Calculations on orthorhombic intermetallic TiTa<sub>2</sub>Sn [Cmcm, no. 63] with r2SCAN meta-GGA yield a total magnetic moment per atom of 0.00 Bohr magnetons per atom.